{"formula": "Al(C₂H₅)Cl₂* → Al(C₂H₅)Cl* + Cl* on the Al-terminated NiAl(100) surface", "xc": "r²SCAN+rVV10//rev-vdW-DF2", "remark": "this method puts whole depositions too far uphill", "reaction energy (each species adsorbed separately) [eV]": 0.03}
{"formula": "otherwise clean InN(112̄0) surface", "case": "reaction Cl* + H* → HCl(g) (recombinative desorption) at two bonded surface atoms (In-Cl and N-H), in-plane supercell area 1.40 nm²", "xc": "ωB97M-V//r²SCAN+rVV10", "remark": "not checked against measurements", "reaction energy (to the separated products) [eV]": 2.81}
{"formula": "reaction HfH(Cp)* → Hf(Cp)* + H* on Hf/N-terminated HfN(100)", "xc": "optB88-vdW//rev-vdW-DF2", "remark": "this method puts whole depositions too far uphill", "reaction energy (each species adsorbed separately) [eV]": 0.80}
{"formula": "dissociation of adsorbed CH₃CH(CH₃)NCHCH into adsorbed CH₃CH(CH₂)NCHCH and H on Ni/Si-terminated NiSi(010) (b < a < c setting)", "xc": "RPBE//rev-vdW-DF2", "remark": "not checked against measurements", "reaction energy (each species adsorbed separately) [eV]": -0.23}
{"formula": "the reaction N2H4* → NH2NH* + H* on Rh(111) precovered with 2.5 Me-amd per nm²", "case": "1.57 nm² cell, Me-amd: N,N'-dimethylacetamidinate", "xc": "r²SCAN+rVV10//rev-vdW-DF2", "remark": "not checked against measurements; the slab's lower magnetic state isn't used", "reaction energy (each species adsorbed separately) [eV]": -0.52}
{"formula": "bare InAs(110)", "case": "etch step (*AsH)(*Cl)InCl2 → the surface without it + InCl3(g) (InCl3 leaving; once the site has reacted with 3 HCl), 1.57 nm² cell", "xc": "RPBE//r²SCAN+rVV10", "remark": "not checked against measurements; it's only for a move to another site", "reaction energy (to the adsorbed products, before desorption) [eV]": 0.00}
{"formula": "hydroxylated (0001) surface of α-Al₂O₃ with a bridging OH density of 15.3 nm⁻²", "case": "reaction O-H* + (O)2ZrCl2* → (O)3ZrCl* + HCl (later ligand exchange; following O-H* + ZrCl4 → O-ZrCl3* + HCl and then O-H* + O-ZrCl3* → (O)2ZrCl2* + HCl; the grafted Zr is bonded to two O and one OH of the surface), in-plane supercell area 1.37 nm²", "xc": "r²SCAN+rVV10", "remark": "not checked against measurements; other bonds change too", "reaction energy (to the separated products) [eV]": 1.59}
{"formula": "the reaction ZrCl3* → ZrCl2* + Cl* on Al-terminated D023-ZrAl3(110)", "xc": "RPBE//rev-vdW-DF2", "remark": "this method puts whole depositions too far uphill", "reaction energy (each species adsorbed separately) [eV]": -0.35}
{"formula": "reaction Al(CH3CH(CH2)CH3)3Cl* + Cu* → Al(CH3CH(CH2)CH3)2Cl* + Cu(CH3CH(CH2)CH3)* on Al/Cu-terminated η2-CuAl(001) (axes b < c < a)", "xc": "optB88-vdW//rev-vdW-DF2", "remark": "this method puts whole depositions too far uphill", "reaction energy (each species adsorbed separately) [eV]": -0.76}
{"formula": "reaction Ru(cymene)(chd)* → Ru(cymene)* + chd* on Ru(10-11)", "case": "chd: 1,3-cyclohexadiene, cymene: p-cymene", "xc": "optB88-vdW//rev-vdW-DF2", "remark": "this method puts whole depositions too far uphill", "reaction energy (each species adsorbed separately) [eV]": -3.25}
{"formula": "amorphous InGaZnO₄ with 6.9 OH/nm²", "case": "reaction O-H* + O-GaMe2* → (O)2GaMe* + CH4 (later ligand exchange; following O-H* + GaMe3 → O-GaMe2* + CH4; the grafted Ga is bonded to two O of the surface), in-plane supercell area 1.16 nm²", "xc": "rev-vdW-DF2//r²SCAN+rVV10", "remark": "not checked against measurements; one patch of a glass that a learned potential made", "reaction energy (to the separated products, at the best site found) [eV]": -0.19}
{"formula": "low-cristobalite SiO₂(101) with 4.9 single silanol groups per square nanometre", "case": "reaction O-V(NEtMe)3* → O-V(NEtMe)(NMeCHMe)* + HNEtMe (hydrogen transfer between ligands; following O-H* + V(NEtMe)4 → O-V(NEtMe)3* + HNEtMe; the grafted V is bonded to one O of the surface), in-plane supercell area 1.63 nm²", "xc": "rev-vdW-DF2//r²SCAN+rVV10", "remark": "not checked against measurements", "reaction energy (to the separated products) [eV]": 1.75, "reaction energy (to the separated products, at the best site found) [eV]": 1.64, "reaction energy (to the adsorbed products, before desorption) [eV]": 0.87, "desorption energy of the gaseous product [eV]": 0.88}